Simulation summary

1. Sn4GeSi3 (Pmm2), +2.4% biaxial strain in the (010) plane, other dimensions held: r2SCAN meta-GGA strain energy E_s 13.44 meV atom⁻¹, mean in-plane normal stress in the tension-positive convention 3.198 GPa
2. delta2-MoN, ε_biax = +0.5% in the (0001) plane: PET-OMat-S (machine-learned potential) strain energy E_s 0.915 meV atom⁻¹, mean in-plane normal stress in the tension-positive convention 2.890 GPa